Calculated properties

Co substituting for Ni at the Σ9 (221)[1-10] symmetric tilt grain boundary in CsCl-type NiAl, one solute atom per 0.74 nm²
functional: RPBE
remark: not checked against measurements; the cut leaves faces that lie above the crystal's plain ones
Rice-Wang change in work of separation per solute atom, solute at its most stable site on either fracture surface (negative if embrittling): -0.07 eV

amorphous Si₄₀C₄₄H₆₀ (SiC:H, [H] = 42 at.%), reaction Si-H + CH3OH → Si-OCH3 + H2 of one molecule with one Si-H bond, r(Si–H) = 1.49 Å, one bond selected for low ETS, attacked Si CN = 1 (H) + 3 (C), leaving H CN = 1 (Si)
functional: r2SCAN on r2SCAN+rVV10 geometries
remark: barely checked against measurements; the glass is a bond-switching model; probably about 0.2 eV too low, to judge by coupled cluster on molecules
relative TS energy ΔETS (w.r.t. the gas-phase reactant and guest-free glass): 1.48 eV
activation energy relative to the molecule's lowest-energy state next to the bond: 1.53 eV

wurtzite AlN, beryllium–titanium complex (Be_Al–Ti_Al), minimum-energy configuration at every charge state
functional: r2SCAN meta-GGA
remark: not checked against measurements
relaxation volume for q = +1, EF at the VBM: 1.0 Å3
relaxation volume for q = +1, EF at the CBM: 7.8 Å3
change in formation energy per unit tensile biaxial strain in the (001) plane for charge state +1 with the Fermi level at the valence band maximum: 71 meV/%
rate of change of the formation energy with uniaxial-stress tensile strain along [100], q = +1, Fermi energy at the valence band edge, lowest value over orientations: 25 meV/%
upper limit over orientations of the formation energy vs. tensile strain slope, uniaxial stress along [100], charge +1, Fermi energy at the valence band edge: 26 meV/%

substitutional Ag on Al sites at the Σ3 (111)[11̄0] STGB in CsCl-structured RuAl, solute coverage 1.62 atoms/nm²
functional: DFT (PBEsol)
remark: not checked against measurements
segregation energy at the most favourable site relative to the corresponding bulk RuAl site, negative if bound: -1.14 eV

amorphous Ga-Zn oxide (Ga:Zn = 1:5), O atom (bonded to 3 Zn; 3.26 Å from the defect) at an O vacancy holding one H (charge +1; as H on metal; the missing O was bonded to 5 Zn; nearest metals Zn at 1.9 Å, Zn at 2.3 Å, Zn at 2.3 Å, Zn at 2.4 Å and Zn at 2.7 Å)
functional: LAK on r2SCAN geometries
remark: such values missed their lab check; a learned potential made the glass
¹⁷O quadrupole coupling C_Q (eQV_zz/h): 3.42 MHz

amorphous phase of In-Ga-Zn-O with 3:1:2 cation stoichiometry, O atom (neighbours Ga at 1.87 Å (which has 4 O), Ga at 1.88 Å (4 O), Ga at 1.89 Å (4 O)), melt-quench model no. 7, without defects, 1 eV smearing, energy calibration from the experimental ZnO peak position
functional: r2SCAN with half a core hole
remark: such values missed their lab check; a learned potential made the glass
oxygen K-edge XAS onset (0.25 Mb cross-section threshold): 533.10 eV
spectral centroid Ec of the oxygen K-edge absorption in the range 528 to 548 eV: 539.16 eV
X-ray absorption peak energy Ep (O K edge, 1st of 3 peaks): 535.9 eV
energy of the 2nd of 3 maxima in the oxygen K-edge X-ray absorption spectrum: 539.7 eV
energy position of peak 3 of 3 in the O K-edge absorption spectrum: 546.3 eV

aminated monoclinic HfO₂(001) with 3.8 bridging NH₂ and 3.8 bridging OH per nm², band of the twist of NH2 bonded to two Hf (mixed with the wag of NH2 bonded to two Hf; one mode per cell) at the reacting site after the step N-H* + HfCl4 → N-HfCl3* + HCl, simulation cell of 1.1 nm²
functional: r2SCAN+rVV10
remark: the product may have lower forms
contrib. of named motion to band: 71 %

4-atom antimony cluster supported on clean CoSi₂(111) with Si-Co-Si trilayer termination, not reacted with the substrate
functional: RPBE
remark: the same calculation in r2SCAN+rVV10 missed its lab check
relative energy of the upright or heaped isomer with respect to the flat-lying isomer: 1.38 eV

(001) facet of SnF₄, reaction Sn* + 4 F* + 4 SiI4(g) → Sn vacancy + SnI4(g) + 4 SiFI3(g) at a top Sn atom (originally bonded to 6 F), cell area 1.65 nm²
functional: HSE06-D3(BJ)//r2SCAN+rVV10
remark: r2SCAN+rVV10 missed its lab check on which materials etch
energy change of the overall reaction per etched atom: -0.58 eV

amorphous In-Zn oxide (In:Zn = 5:1), In atom (bonded to 6 O at 2.11 to 2.27 Å), defect-free, quenched sample 7
functional: LAK on r2SCAN geometries
remark: such values missed their lab check, which had only other elements; a learned potential made the glass
indium-115 quadrupolar coupling C_Q: 122 MHz

β-Si₃N₄(0001) with NH₂ and NH coverages of 6.0 and 6.0 nm⁻², band of the antisymmetric Ru-C stretch of CH bonded to two C and Ru (mixed with the skeletal bend at CH bonded to two C and Ru; one mode per cell) at the reacting site after the step Ru(chd)(CO)3 → Ru(chd)(CO)2* + CO (chd = 1,3-cyclohexadiene), simulation cell of 1.5 nm²
functional: rev-vdW-DF2
remark: not checked against measurements; the product may have lower forms
IR intensity per cell with the field normal to the surface: 0.1 km/mol

the intermediate in the aqueous cleavage of the Si-O bond of Si(OH)3-OH by F⁻, 6 further explicit waters, etchant at 1 mol/L, associative path; at this point: adduct
functional: ωB97M-V/SMD//B3LYP-D4
Wiberg bond index of the Si–O bond to the leaving group: 0.58
partial charge on the central Si from IAO population analysis: 1.91 e
q_IAO(leaving O): -0.92 e
WBI of the newly formed Si–F bond: 0.47

α-cristobalite SiO2(101) with 4.9 single silanols per nm², band of the Si-O stretch of OH bonded to Si (mixed with the bend of OH bonded to Si; motion of the slab's own bonds; the lower in wavenumber of 2 such; one mode per cell) at the reacting site after the step O-HfCl3* + iPrOH → O-HfCl2(OiPr)* + HCl (earlier: HfCl4 binds at O-H and loses Cl as HCl), 1.6 nm² cell
functional: rev-vdW-DF2
remark: the product may have lower forms
average interatomic distance in the bonds that stretch: 1.636 Å

iPrOH adsorbed on Si(111), with one CH3 on each top Si atom, 0.87 intact molecules per nm²
functional: r2SCAN+rVV10
smallest interatomic distance between non-bonded adsorbate H and surface H atoms: 2.27 Å

cubic ZrC (Fm3̄m, #225), tin diffusion via vacancies, substitutional on the Zr site, paired with a Zr vacancy, chemical potentials limited by the elemental phases or spontaneous vacancy formation, competing compounds neglected
functional: PBEsol on r2SCAN geometries
remark: the same calculation in r2SCAN missed its lab check; a lower path may be missing; diffusion in real samples may be far faster
activation energy of diffusion with equilibrium vacancies, Zr-rich: 10.56 eV
activation energy of diffusion with equilibrium vacancies, C-rich: 9.59 eV

bixbyite In₂O₃ (Ia3̄, #206), bromine on the oxygen site (Br_O), charge +2, spin 1/2, about C1 symmetry, nucleus: In with 4 O at 2.05 to 2.13 Å and 1 Br at 2.48 Å, 2.54 Å from the atom with the most spin
functional: DD-PBE0 on HSE06 geometries
remark: the isotropic part lacks core polarization
Fermi contact hyperfine parameter a of ¹¹⁵In: -15.4 MHz
¹¹⁵In anisotropic HF coupling A_aniso (A∥ = A_iso + 2A_aniso): -2.21 MHz

amorphous phase of In-Ga-Zn-O with 5:1:6 cation stoichiometry, O atom (bonded to 2 In and 2 Zn; to 1 In and 2 Zn without the defect; 3.12 Å from the defect) at an O vacancy with one H 2.7 Å away (charge -1; as H on metal; the missing O was bonded to 1 In, 1 Ga and 1 Zn; the metals nearest to the vacant site are Ga at 1.6 Å, Zn at 1.7 Å, In at 2.3 Å, Zn at 3.2 Å and Zn at 3.7 Å)
functional: r2SCAN meta-GGA
remark: not checked against measurements; a learned potential made the glass; it may ionize in a larger cell; metals trap two of the electrons, and in HSE06 such forms are almost never as stable as charge +1; without the cell's charged background, about 0.2 eV higher per unit of positive charge; with the core hole its sign may differ
initial-state O 1s binding energy relative to the average for oxygen in the defect-free film: -0.06 eV
change in the atom's initial-state O 1s binding energy on introducing the defect: 0.11 eV

clean Ru(0001), band of the Ru-O stretch of O bonded to Ru (one mode per cell) at the reacting site after the step RuO4 → RuO3* + O*, simulation cell of 1.0 nm²
functional: r2SCAN+rVV10
remark: the product may have lower forms
average interatomic distance in the bonds that stretch: 1.669 Å
k∥ (Cartesian, interatomic, along the bond): 43.1 eV/Å²

amorphous phase of In-Ga-Zn-O with 1:2:1 cation stoichiometry, O atom (bonded to 2 In and 2 Ga; 3.36 Å from the defect) at an O vacancy with one H 3.9 Å away (charge -1; as H on metal; the missing O was bonded to 1 In and 2 Ga; the metals nearest to the vacant site are In at 1.4 Å, Ga at 1.7 Å, Zn at 2.2 Å, Ga at 2.8 Å and Zn at 3.6 Å)
functional: LAK on r2SCAN geometries
remark: such values missed their lab check; a learned potential made the glass; metals trap two of the electrons, and in HSE06 such forms are almost never as stable as charge +1
¹⁷O quadrupole coupling C_Q (eQV_zz/h): 2.20 MHz

otherwise clean InP(001) with the (2×4) mixed-dimer reconstruction, reaction H2(g) + Cl* → H* + HCl(g) (exchange with a surface group; the molecule's H atom bonds to the surface group's Cl atom, and the rest of the molecule stays on the surface) at a surface In atom, next to an H-covered P atom, in-plane cell area 2.77 nm²
functional: r2SCAN+rVV10
remark: not checked against measurements
ΔE_ads before reaction (negative if bound): -0.07 eV
reaction energy from separated reactants to separated products: 1.24 eV
E_rxn with the gaseous product still adsorbed, relative to the separated reactants: 1.00 eV
desorption energy of the gas-phase product: 0.24 eV

reaction Co(CH3CH(CH2)CH3)(tmeda)Cl* + H* → Co(tmeda)Cl* + CH3CH(CH3)CH3* on Al/Co-terminated CoAl(110), tmeda: tetramethylethylenediamine
functional: rev-vdW-DF2
remark: the program warned about an electronic state; the barrier may be far too high, as the path may not begin at the reactant's lowest pose; the path may not begin at the reactant's pose
C···H distance in the TS geometry (bond making): 1.76 Å
ν‡ (magnitude of the imaginary frequency, fixed slab): 310 1/cm
ZPE correction to Ea,fwd: 0.01 eV

GeSe in non-crystalline form, reaction Ge-Se + HF → Ge-F + H-Se of one molecule with one Ge-Se bond, lowest obtained in a survey of bonds of the same type
functional: rev-vdW-DF2 on r2SCAN+rVV10 geometries
remark: barely checked against measurements; a learned potential made the glass; probably about 0.2 eV too low, to judge by coupled cluster on molecules; the attacked bond doesn't fully break
relative TS energy ΔETS (w.r.t. the gas-phase reactant and guest-free glass): 0.04 eV

ceria (CeO2) (Fm-3m), Bi atom occupying a Ce lattice site
functional: r2SCAN with HSE06 band edges
remark: a further charge may be stable; this method missed its lab check
highest stable charge q: 1 e
lowest stable charge state: -1 e

(CH₃)₂NNH₂* dissociation to CH₃N(CH₂)NH₂* and H* on the Ir(111) surface with 1.9 preadsorbed EtCp ligands per nm², A = 1.61 nm²
functional: optB88-vdW//rev-vdW-DF2
remark: the same calculation in rev-vdW-DF2 missed its lab check on clean surfaces' barriers; the clean surface's cell may differ in width
difference in gas-referenced transition-state energy between the covered and clean surfaces (covered − clean): 0.53 eV

amorphous In-Ga-Zn oxide (In:Ga:Zn = 3:2:1), In atom (bonded to 6 O; 3.16 Å from the defect) at an O vacancy holding two H (charge 0; as two H on metals; the missing O was bonded to 2 In and 2 Ga; nearest metals Ga at 1.6 Å, Ga at 1.9 Å, In at 2.9 Å, In at 3.4 Å and In at 3.5 Å)
functional: r2SCAN meta-GGA
remark: such values missed their lab check, which had only other elements; a learned potential made the glass; includes a lasting rearrangement of the glass
indium-115 quadrupolar coupling C_Q: -136 MHz
electric field gradient asymmetry parameter: 0.71

cyclo[C(CH₂)CHCHCHCH]* → cyclo[C(CH)CHCHCHCH]* + H* on Rh(100)
functional: RPBE//rev-vdW-DF2
activation barrier relative to the adsorbed reactant: 1.00 eV
ETS − E(gas-phase reactant): -1.34 eV

initially bare GaN(10-10), after replacing 2 N by 3 O at 4.1 places per nm², cell area 0.99 nm²
functional: r2SCAN+rVV10
back bonds broken per computational cell: 0

Ga vacancy near the pseudomorphic Al₀.₅Ga₀.₅N/GaN(0001) interface, 1.6 Å into the GaN from interface 2 (N-face (0001̄) GaN against Al₀.₅Ga₀.₅N), site bonded to 4 N
functional: r2SCAN meta-GGA
remark: one site in one model; the defect moves or rebonds away from this site; not converged with the cell's size; the same calculation in HSE06 missed its lab check
spacing of the (q/q−1) and (q+1/q) charge transition levels, U_eff = ε(q/q−1) − ε(q+1/q), at q = +3: 0.90 eV

alpha-Al₂O₃ (R3̄c, #167), magnesium–magnesium complex (Mg_Al–Mg_Al), charge -1, spin 1/2, about C1 symmetry, nucleus: O with 3 Al at 1.84 to 1.92 Å and 1 Mg at 2.13 Å, 2.55 Å from the atom with the most spin
functional: HSE06 hybrid DFT
¹⁷O principal hyperfine coupling constant (smallest in magnitude): 0.91 MHz
¹⁷O A-tensor eigenvalue of intermediate magnitude: 0.97 MHz
principal component of A(¹⁷O) with the largest absolute value: -25.6 MHz
core-polarization contribution to the ¹⁷O isotropic hyperfine coupling constant: 7.04 MHz

a Ga dangling bond (backed by two As and one O) near the interface of Al2O3 on cation-terminated In0.5Ga0.5As(001), 0.5 Å into the In0.5Ga0.5As from interface 1, the upper cation-terminated (001) face of In0.5Ga0.5As against Al2O3, total charge 0, reaction: Ga-H + HF → Ga-F + H2
functional: r2SCAN meta-GGA
remark: one path at one site in one model; only H's modes are counted, with one too many at the saddle; not checked against measurements
zero-point energy contribution to the forward reaction barrier for hydrogen (¹H): -0.056 eV
ZPE correction to Ea,fwd with D in place of H: -0.040 eV
zero-point contribution to the barrier of the back reaction with hydrogen: 0.055 eV
ZPVE correction to the reverse reaction barrier with D: 0.039 eV
ZPE correction to ΔE_rxn with ordinary hydrogen (protium): -0.111 eV
difference in zero-point energy between products and reactants, with deuterium: -0.079 eV

a Ga vacancy near the interface of SiO2 on the polar faces of GaN, 6.0 Å into the GaN from interface 1, the Ga face, (0001), of GaN against SiO2, at a site bonded to 4 N
functional: TASK
remark: one site in one model; not converged with the cell's size; an unsure charge correction; the same calculation in HSE06 missed its lab check
thermodynamic charge-state transition energy (-1/-2) from the valence band top of GaN: 1.05 eV
thermodynamic charge-state transition energy (-2/-3) from the valence band top of GaN: 1.66 eV

the reaction WCl* → W* + Cl* on Si-terminated tetragonal WSi2(112) precovered with 4.8 I per nm², 1.24 nm² cell
functional: r2SCAN+rVV10//rev-vdW-DF2
remark: this method puts whole depositions too far uphill; the surface itself rearranges; the layer rearranges into a higher form than its reference, and a lower one may exist
ΔEr (each adsorbed species calculated separately): -0.03 eV